Computed values

Calculations on a C–F defect pair (C_O–F_O) in monoclinic ZrO2 (#14) (charge -1, on the O site with 4 Zr at 2.15 to 2.27 Å and the O site with 3 Zr at 2.05 to 2.16 Å, atom: Zr with 5 O at 2.08 to 2.29 Å, 1 C at 2.12 Å and 1 F at 2.35 Å, 2.1 Å from the defect) with r2SCAN meta-GGA yield a ground-state Bader charge of Zr of 2.49 e and a Δq_Bader(Zr) relative to the pristine bulk of -0.17 e.